First-principles data

crystal, space group, system, method, remark, result
Tm(OH)2Cl, P21/m, "(100) surface, ending in O over H, from the bulk band edges", r2SCAN+rVV10, 4f levels left out, electron affinity 2.14 eV
ordered In0.75Ga0.25P, No. 215, "neutral missing Ga atom, Ga-rich chemical potentials", DFT (r2SCAN), -, unrelaxed formation energy 5.00 eV
ordered Hf0.875Zr0.125O2, No. 2, "substitutional Al impurity at the Zr site, Δμ at the growth limit of lowest defect ΔH_f", r2SCAN with HSE06 band edges, -, formation energy with Fermi level at valence band top (charge +1) 2.12 eV; formation energy with Fermi level at valence band top (charge 0) 2.63 eV; formation energy with Fermi level at valence band top (charge -1) 3.77 eV
MgSnGe2Cl8, No. 2, -, hybrid DFT (HSE06), -, computed layer band gap 3.89 eV